Compound	Space group	System	Functional	Result
Rh2(SeO3)3	P63/m	-	r2SCAN	atomic volume 14.3 Å3/atom
CsAgMoCl6 (cesium silver molybdenum chloride)	P312	-	HSE06	highest Mo on-site moment magnitude within atom-centered spheres 1.41 Bohr magnetons
AgAuBr3	P-1	-	r2SCAN+rVV10	ħω_p 1.00 eV; rms electron group velocity at EF 2.19 ×10⁵ m/s; λ × ρ0 119 ×10⁻¹⁶ Ω m²; minimum plasma energy ħω_p 0.30 eV; maximum Drude plasma frequency 1.45 eV; resistivity–mean free path product along the best axis 61.9 ×10⁻¹⁶ Ω m²
Ti5Ru4In intermetallic	P4/mmm	-	r2SCAN	ħω_p (intraband, unscreened) 2.19 eV; smallest eigenvalue of the unscreened plasma frequency tensor 1.08 eV; lowest plasmon energy ħω_pl 11.27 eV; solar energy absorption of an opaque layer 42 %; visible light transmittance of a 10 nm film 12 %; width of the hyperbolic frequency range 0.00 eV
Ti2VIr3 intermetallic	Pmmm	-	r2SCAN	ħω_p 3.60 eV; rms electron group velocity at EF 2.99 ×10⁵ m/s; λ × ρ0 12.4 ×10⁻¹⁶ Ω m²; minimum plasma energy ħω_p 2.66 eV; maximum Drude plasma frequency 4.17 eV; resistivity–mean free path product along the best axis 9.55 ×10⁻¹⁶ Ω m²
TiSnSe	P4/nmm	119Sn Mössbauer spectrum	r2SCAN	Sn isomer shift δ (vs. CaSnO3 or SnO2) 1.90 mm/s; Sn quadrupole splitting 1.06 mm/s; Sn-site Vzz -12.8 ×10²¹ V/m²; (Vxx − Vyy)/Vzz at the Sn site 0.00
PdInTe4 (palladium indium telluride)	C2/m	-	r2SCAN+rVV10	ħω_p (intraband, unscreened) 4.50 eV; smallest eigenvalue of the unscreened plasma frequency tensor 4.25 eV; lowest plasmon energy ħω_pl 16.46 eV; localized surface plasmon resonance quality factor −ε1/ε2 at 633 nm 0.64; solar energy absorption of an opaque layer 33 %; visible light transmittance of a 10 nm film 26 %
MnMoSe4 (manganese molybdenum selenide)	P-6m2	-	r2SCAN+rVV10	conduction-band effective mass 1.80 m₀